Compound & Space group & Case & Method & Remark & Reciprocal of the direction-averaged inverse hole effective mass [m_e] \\
\hline
S & P3121 & - & DFT-PBEsol & - & 0.863 \\
KCsTeCl6 & F-43m & [110] axis strained by +2%, remaining dimensions unchanged & DFT-PBEsol & doubtful & 2.496 \\